{"formula": "half-Heusler MgCuSb", "case": "under biaxial strain of +0.75% in the (001) plane", "xc": "PET-MAD-S 1.6 (machine-learned potential)", "lowest ω_opt(Γ) (< 0 if imaginary) [cm-1]": 160.2}
{"formula": "HfSiGe2", "sg": "P-4m2", "xc": "PET-OMAD-S (machine-learned potential)", "lowest ω_opt(Γ) (< 0 if imaginary) [cm-1]": 46.07}